First-principles data

[DFT (r2SCAN)] La3Si2 [P4/mbm]: total magnetic moment per atom = 0.15 μ_B/atom
[hybrid DFT (HSE06)] CaSbF7 [Imma]: calculated energy band gap = 6.34 eV